DFT results

WC run on ordered Ba0.25Ca0.75O in No. 221 finished: Hill shear modulus = 60.30 GPa, Hill-averaged Young's modulus = 150.4 GPa, elastic stiffness c11 = 188.4 GPa, elastic stiffness c12 = 54.54 GPa, elastic stiffness c44 = 56.24 GPa
PET-OMat-S (machine-learned potential) run on EuHCl (europium hydride chloride) in No. 129 finished: cell volume per atom = 19 A^3/atom
PET-OMAD-S (machine-learned potential) run on Al2Co2Ir2CuHf in No. 115, +1.5% isotropic strain within the (001) plane finished: cell volume per atom = 13 A^3/atom
r2SCAN run on Al3BNP3 in Cm finished: shortest B nearest-neighbour distance = 1.619 Å, longest B–neighbour distance in the first coordination sphere = 1.619 Å
PBEsol+DMFT run on NiCoIrV in No. 47 finished: largest lasting magnetic moment of any d shell in the paramagnetic regime = 0.457 μ_B, maximum short-time (τ = 0) d-shell moment = 1.829 μ_B, m*/m_band = 1.621
evGW0@r2SCAN run on WTeO6 in R-3 finished: theoretical band gap E_g = 3.8 eV
r2SCAN run on Sr3Fe2CuO8 in Pmmm finished: density of states within about 0.4 eV of the Fermi energy = 0.167 states/eV per atom, spin polarisation of the electronic states near the Fermi level = 3.25 %, largest single-site spin moment (m_max) = 3.435 μ_B
MACE-MPA-0 (machine-learned potential) run on Hf5CN4 in No. 166 finished: formation energy = -1.7 eV per atom
HSE06 run on Sn2Pd5Ag5 in No. 47 (remark: doubtful: it includes the strain energy of another functional's geometry) finished: formation energy = -0.3 eV per atom
r2SCAN run on AgAuK2Te2 in No. 12 finished: photon energy at which the absorption coefficient reaches 10 μm⁻¹ = 2.062 eV, power reflection coefficient at 589 nm = 27.86 %, real refractive index (589 nm) = 3.120, absorption index k at 589 nm = 0.571, real refractive index (193 nm) = 1.208, absorption index k at 193 nm = 1.269
revPBE0 run on Zn2CdO3 in No. 156, +2.25% isotropic strain within the (10-10) plane finished: theoretical smallest valence-to-conduction band gap at the same k-point = 1.800 eV
HSE06 run on TaScCa2O6 in No. 123 finished: theoretical smallest valence-to-conduction band gap at the same k-point = 3.389 eV
WC run on Ge3Pb5 in No. 42 finished: density of states within about 0.2 eV of the Fermi energy = 0.250 states/eV per atom
r2SCAN run on GaIn2PSb2 in No. 119 finished: Hill shear modulus = 29.62 GPa, Hill-averaged Young's modulus = 75.13 GPa, elastic stiffness c11 = 98.48 GPa, elastic stiffness c12 = 22.02 GPa, elastic stiffness c13 = 40.64 GPa, elastic stiffness c33 = 83.11 GPa
r2SCAN+D3(BJ) run on C7H8Te in No. 4, at the lattice parameters of C7H8Se finished: harmonic average of the effective mass of holes over crystal directions = 2.049 m0
PBEsol run on Ni2La3N6 in No. 139 finished: cell volume per atom = 13 A^3/atom